Computed values

## wurtzite aluminum nitride
GW (G0W0 from PBE) results
calculated direct gap E_g,dir: 5.840 eV
experiment: band gap 6.2 eV (2H, direct)

## monoclinic ZrTiGe4O12 (#5)
WC results
calculated direct gap E_g,dir: 3.119 eV

## trigonal indium aluminum nitride (InAl7N8) (#156), under biaxial strain of -1% in the (10-10) plane
PBEsol results
calculated direct gap E_g,dir: 1.433 eV

## cadmium mercury bromide (CdHgBr4), two-dimensional crystal
LDA results
calculated direct gap E_g,dir: 2.314 eV

## FeZrO3 (R-3), on the lattice of MnZrO3
PBEsol results
remark: doubtful: the gap is so narrow that the bands may be crossed or inverted
calculated direct gap E_g,dir: 0.124 eV

## O3-sodium cobalt oxide
r²SCAN results
calculated direct gap E_g,dir: 1.824 eV

## trigonal Sn2S3Se (#156)
PBE0@PBE results
calculated direct gap E_g,dir: 2.462 eV

## α-cesium lead chloride
PBE0@PBE results
calculated direct gap E_g,dir: 3.522 eV

## monoclinic K2Hg3Ge2Te8 (#5)
HSE06@PBE results
calculated direct gap E_g,dir: 1.240 eV

## monoclinic Ti4S5TeSe2 (#8), at the lattice parameters of Sn4S5TeSe2
r²SCAN results
remark: doubtful: a control may not isolate what it is meant to, or may not be quite as described
calculated direct gap E_g,dir: 0.226 eV

## InScO3 (R32)
PBE results
calculated direct gap E_g,dir: 2.985 eV

## orthorhombic Ag3SBr (silver sulfide bromide) (#42)
optB88-vdW results
calculated direct gap E_g,dir: 1.049 eV